First-principles data

Compound, Space group, Case, Functional, Remark, Result, observed
SrZnOSe, "P63mc, No. 186", -, r²SCAN, -, mean phonon frequency (Sr) 130 cm-1; mean phonon frequency (Zn) 154 cm-1; mean phonon frequency (O) 382 cm-1; mean phonon frequency (Se) 142 cm-1, -
K2Fe(SO4)2·2H2O, P-1, -, r2SCAN+U, -, "rms displacement at 298 K (O, a) 0.125 Å; rms displacement at 298 K (O, b) 0.137 Å; rms displacement at 298 K (O, c) 0.143 Å", -
indium phosphide InP, -, -, r²SCAN, -, powder d 62.2 pm/V; largest d with pump and harmonic polarised alike 84.9 pm/V; refractive index 3.102; Miller ratio 0.097 pm/V, refractive index = 3.1 (approximate)
rubidium palladium oxide RbPd2O3, "R-3m, No. 166", at 600 K, r²SCAN, -, lattice thermal conductivity within one 100 nm grain (a) 3.7 W/(m K); lattice thermal conductivity within one 100 nm grain (b) 3.7 W/(m K); lattice thermal conductivity within one 100 nm grain (c) 0.86 W/(m K), -
SnGeSe4, P-42c, -, r2SCAN+rVV10 and r2SCAN, signs depend on the cell's orientation, piezoelectric stress coefficient (e14) 0.03 C/m²; piezoelectric stress coefficient (e36) 0.11 C/m², -
CaSnIrO6, P-31c, -, r²SCAN, -, "rms displacement at 298 K (O, c) 0.092 Å; rms displacement at 298 K (O, perpendicular to c) 0.084 Å", -
CaSc2VO6, P1, at 600 K, r2SCAN+U, -, lattice thermal conductivity (a) 3.4 W/(m K); lattice thermal conductivity (b) 3.3 W/(m K); lattice thermal conductivity (c) 3.2 W/(m K), -
barium tin sulfide BaSn2S5, "Pccn, No. 56", -, r2SCAN+rVV10, -, nearest neighbours (Sn–S) 2.44 Å; nearest neighbours (Ba–S) 3.20 Å, -
calcium magnesium sulfide CaMg5S6, "C2/m, No. 12", -, r²SCAN, -, electronic permittivity 4.89; ionic permittivity 10.4; refractive index 2.21; birefringence 0.001; reflectance below the gap 0.142; electronic polarisability 30.0 Å³ per formula unit, -
huntite-type GdAl3(BO3)4, -, at 300 K, r²SCAN, -, lattice thermal conductivity (a) 10 W/(m K); lattice thermal conductivity (b) 10 W/(m K); lattice thermal conductivity (c) 10 W/(m K), -
gadolinium silver selenide GdAgSe2, "I41md, No. 109", -, r2SCAN+rVV10, has imaginary modes, most imaginary phonon frequency -44 cm-1; highest phonon frequency 211 cm-1; highest longitudinal phonon frequency at gamma 211 cm-1, -
C2H6MnO6P2, P-1, -, r2SCAN+rVV10 and HSE06, -, static permittivity 5, -